Formula	Space group	Functional	Net magnetic moment [μB per atom]
ReZn	P-3m1	r2SCAN	0.0